DFT results

Calculations on orthorhombic Cu₄ZrSc₂Si₄ (Immm, orthorhombic) with r²SCAN yield a Sc 3d orbital occupancy per atom of 2.0, an occupied Sc 3d band center relative to the Fermi level of -2.59 eV, a Zr 4d orbital occupancy per atom of 3.2, an occupied Zr 4d band center relative to the Fermi level of -2.61 eV, a Cu 3d orbital occupancy per atom of 9.7 and an occupied Cu 3d band center relative to the Fermi level of -4.08 eV.

Calculations on monoclinic MnBa₅N₅ (C2/m, monoclinic) with r²SCAN yield a Ba 5p orbital occupancy per atom of 5.9, a centre of gravity of the occupied Ba 5p states with respect to the top of the valence band of -13.36 eV, a Mn 3d orbital occupancy per atom of 5.0, a centre of gravity of the occupied Mn 3d states with respect to the top of the valence band of -4.53 eV, a N 2p orbital occupancy per atom of 4.4 and a centre of gravity of the occupied N 2p states with respect to the top of the valence band of -2.76 eV.

Calculations on tetragonal IrFe₄MnSi₂ (P4̄m2, tetragonal) with r²SCAN yield a Mn 3d orbital occupancy per atom of 6.0, an occupied Mn 3d band center relative to the Fermi level of -2.26 eV, a Fe 3d orbital occupancy per atom of 6.8, an occupied Fe 3d band center relative to the Fermi level of -2.60 eV, an Ir 5d orbital occupancy per atom of 8.2 and an occupied Ir 5d band center relative to the Fermi level of -4.02 eV.

Calculations on monoclinic C₈H₁₈Cd₂Cl₄N₂O₆ (P2₁/c, monoclinic) with r²SCAN+rVV10 yield a C 2p orbital occupancy per atom of 2.6, a centre of gravity of the occupied C 2p states with respect to the top of the valence band of -5.44 eV, an O 2p orbital occupancy per atom of 4.9, a centre of gravity of the occupied O 2p states with respect to the top of the valence band of -3.34 eV, a Cl 3p orbital occupancy per atom of 5.7 and a centre of gravity of the occupied Cl 3p states with respect to the top of the valence band of -1.24 eV.

With r²SCAN, we obtain for trigonal Sn₂Sc₄CN (P3̄m1, trigonal) a C 2p orbital occupancy per atom of 3.5, an occupied C 2p band center relative to the Fermi level of -2.22 eV, a N 2p orbital occupancy per atom of 4.2 and an occupied N 2p band center relative to the Fermi level of -4.22 eV.

Calculations on orthorhombic Al₅Fe₂La (Immm, orthorhombic) with r²SCAN yield an Al 3p orbital occupancy per atom of 2.2 and an occupied Al 3p band center relative to the Fermi level of -3.33 eV.

With r²SCAN+rVV10, we obtain for monoclinic BeCsAs (C2/m, monoclinic) a Cs 5p orbital occupancy per atom of 5.9, a centre of gravity of the occupied Cs 5p states with respect to the top of the valence band of -9.26 eV, an As 4s orbital occupancy per atom of 1.4, a centre of gravity of the occupied As 4s states with respect to the top of the valence band of -9.86 eV, an As 4p orbital occupancy per atom of 4.0 and a centre of gravity of the occupied As 4p states with respect to the top of the valence band of -1.86 eV.

With r²SCAN, we obtain for triclinic K₂Mo₂O₃(O₂)₄·4H₂O (P1̄, triclinic) a K 3p orbital occupancy per atom of 6.0, a centre of gravity of the occupied K 3p states with respect to the top of the valence band of -11.60 eV, a Mo 4d orbital occupancy per atom of 3.3, a centre of gravity of the occupied Mo 4d states with respect to the top of the valence band of -4.66 eV, an O 2p orbital occupancy per atom of 4.6 and a centre of gravity of the occupied O 2p states with respect to the top of the valence band of -3.75 eV.

With r²SCAN, we obtain for cubic RuLi₆H₈ (Fm3̄m, cubic) a Ru 4d orbital occupancy per atom of 7.7, a centre of gravity of the occupied Ru 4d states with respect to the top of the valence band of -1.42 eV, a H 1s orbital occupancy per atom of 1.4 and a centre of gravity of the occupied H 1s states with respect to the top of the valence band of -3.42 eV.

With r²SCAN+rVV10, we obtain for Hg3TeS2 (Cc) a S 3p orbital occupancy per atom of 5.0 and an occupied S 3p band center relative to the Fermi level of -3.03 eV.

Calculations on triclinic Ti₆Cr₂O₁₅ (P1̄, triclinic) with r²SCAN+U yield a Cr 3d orbital occupancy per atom of 4.1, a centre of gravity of the occupied Cr 3d states with respect to the top of the valence band of -2.53 eV, a Ti 3d orbital occupancy per atom of 1.8, a centre of gravity of the occupied Ti 3d states with respect to the top of the valence band of -4.47 eV, an O 2p orbital occupancy per atom of 4.9 and a centre of gravity of the occupied O 2p states with respect to the top of the valence band of -3.69 eV.

With r²SCAN+U+rVV10, we obtain for cubic MnNa₆Br₈ (Fm3̄m, cubic) a Mn 3d orbital occupancy per atom of 5.2, a centre of gravity of the occupied Mn 3d states with respect to the top of the valence band of -3.06 eV, a Br 4p orbital occupancy per atom of 5.7 and a centre of gravity of the occupied Br 4p states with respect to the top of the valence band of -1.66 eV.

Calculations on Au2GeTe2 (P21/c) with r²SCAN+rVV10 yield an Au 5d orbital occupancy per atom of 9.6, a centre of gravity of the occupied Au 5d states with respect to the top of the valence band of -4.45 eV, a Ge 4s orbital occupancy per atom of 1.8, a centre of gravity of the occupied Ge 4s states with respect to the top of the valence band of -7.70 eV, a Ge 4p orbital occupancy per atom of 2.4 and a centre of gravity of the occupied Ge 4p states with respect to the top of the valence band of -3.67 eV.

Calculations on Ca3Au2Zn4 (C2/m) with r²SCAN yield an Au 5d orbital occupancy per atom of 9.8, an occupied Au 5d band center relative to the Fermi level of -4.79 eV, a Zn 3d orbital occupancy per atom of 10 and an occupied Zn 3d band center relative to the Fermi level of -7.45 eV.

Calculations on tetragonal La₂SF₄ (P4₂/mnm, tetragonal) with r²SCAN yield a F 2p orbital occupancy per atom of 5.5 and a centre of gravity of the occupied F 2p states with respect to the top of the valence band of -3.73 eV.

With r²SCAN+rVV10, we obtain for tetragonal Ba₂Te₃ (I4₁/amd, tetragonal) a Ba 5p orbital occupancy per atom of 6.0, an occupied Ba 5p band center relative to the Fermi level of -12.77 eV, a Te 5s orbital occupancy per atom of 1.9, an occupied Te 5s band center relative to the Fermi level of -9.88 eV, a Te 5p orbital occupancy per atom of 5.0 and an occupied Te 5p band center relative to the Fermi level of -1.42 eV.

With r²SCAN+U, we obtain for rhombohedral Fe₃VP₆O₂₄ (R3, rhombohedral) a Fe 3d orbital occupancy per atom of 5.6, an occupied Fe 3d band center relative to the Fermi level of -5.65 eV, a V 3d orbital occupancy per atom of 2.8, an occupied V 3d band center relative to the Fermi level of -4.27 eV, a P 3p orbital occupancy per atom of 1.0 and an occupied P 3p band center relative to the Fermi level of -5.00 eV.

With r²SCAN, we obtain for tetragonal PtRhNiTa (I4̄m2, tetragonal) a Ta 5d orbital occupancy per atom of 3.8, an occupied Ta 5d band center relative to the Fermi level of -3.29 eV, a Ni 3d orbital occupancy per atom of 8.8, an occupied Ni 3d band center relative to the Fermi level of -1.60 eV, a Rh 4d orbital occupancy per atom of 8.3 and an occupied Rh 4d band center relative to the Fermi level of -2.87 eV.

Calculations on tetragonal RuMoV₂ (P4/mmm, tetragonal) with r²SCAN yield a V 3d orbital occupancy per atom of 3.8, an occupied V 3d band center relative to the Fermi level of -2.39 eV, a Mo 4d orbital occupancy per atom of 5.4, an occupied Mo 4d band center relative to the Fermi level of -2.62 eV, a Ru 4d orbital occupancy per atom of 7.3 and an occupied Ru 4d band center relative to the Fermi level of -3.36 eV.

Calculations on monoclinic C₁₀H₆Br₄Cl₂CuN₂ (C2/c, monoclinic) with r²SCAN+rVV10 yield a H 1s orbital occupancy per atom of 0.7, a centre of gravity of the occupied H 1s states with respect to the top of the valence band of -6.16 eV, a Br 4p orbital occupancy per atom of 5.0, a centre of gravity of the occupied Br 4p states with respect to the top of the valence band of -2.38 eV, a Cl 3p orbital occupancy per atom of 5.6 and a centre of gravity of the occupied Cl 3p states with respect to the top of the valence band of -1.38 eV.

Calculations on cubic IrCoHf₂ (Fm3̄m, cubic) with r²SCAN yield a Hf 5d orbital occupancy per atom of 3.1, an occupied Hf 5d band center relative to the Fermi level of -3.05 eV, a Co 3d orbital occupancy per atom of 7.8, an occupied Co 3d band center relative to the Fermi level of -2.46 eV, an Ir 5d orbital occupancy per atom of 7.8 and an occupied Ir 5d band center relative to the Fermi level of -3.81 eV.

Calculations on cubic UCs₂Br₆ (Fm3̄m, cubic) with r²SCAN+U yield a Cs 5p orbital occupancy per atom of 6.0, a centre of gravity of the occupied Cs 5p states with respect to the top of the valence band of -7.40 eV, a U 6d orbital occupancy per atom of 2.3, a U 5f orbital occupancy per atom of 2.8, a centre of gravity of the occupied U 5f states with respect to the top of the valence band of -0.67 eV and a Br 4p orbital occupancy per atom of 5.4.

Calculations on GeVO4 (I41md) with r²SCAN+U yield a Ge 4s orbital occupancy per atom of 0.6, a centre of gravity of the occupied Ge 4s states with respect to the top of the valence band of -8.21 eV, a Ge 4p orbital occupancy per atom of 0.9, a centre of gravity of the occupied Ge 4p states with respect to the top of the valence band of -5.41 eV, a V 3d orbital occupancy per atom of 2.9 and a centre of gravity of the occupied V 3d states with respect to the top of the valence band of -2.91 eV.

Calculations on triclinic Sc₆PtI₁₀ (P1̄, triclinic) with r²SCAN+rVV10 yield a Pt 5d orbital occupancy per atom of 8.7, a centre of gravity of the occupied Pt 5d states with respect to the top of the valence band of -3.98 eV, a Sc 3d orbital occupancy per atom of 1.8, a centre of gravity of the occupied Sc 3d states with respect to the top of the valence band of -2.47 eV, an I 5p orbital occupancy per atom of 5.4 and a centre of gravity of the occupied I 5p states with respect to the top of the valence band of -3.86 eV.